Calculated properties

According to HSE06+D3, ordered Sb₂Te₁.₅S₁.₅ in R3m has a formation energy of -0.18 eV/atom.